Calculated properties

At the r²SCAN+rVV10//rev-vdW-DF2 level, the dissociation step *CHCCHCHCCHC → *CCHCHCCHC + *CH on the (10-11) facet of Ru (remark: not checked against measurements) shows a reaction energy relative to isolated adsorbed species, without coadsorbate interactions of -1.42 eV. At the rev-vdW-DF2 level, SiI2(CH3)2* → SiI(CH3)2* + I* on Mo(110) (remark: not checked against measurements) shows a reaction energy relative to isolated adsorbed species, without coadsorbate interactions of -0.45 eV. At the rev-vdW-DF2//r²SCAN+rVV10 level, the reaction O-H* + Si2H6 → O-SiH2(SiH3)* + H2 on amorphous SiO2 with 4.1 OH/nm² (A = 1.45 nm² per cell) (remark: not checked against measurements; one patch of a glass that a learned potential made; the slab has a lower form) shows a reaction energy from the separated reactants to the adsorbed products of -1.03 eV, a reaction energy from the separated reactants to the separated products of -0.98 eV and a ΔE_des (gaseous product) of 0.04 eV.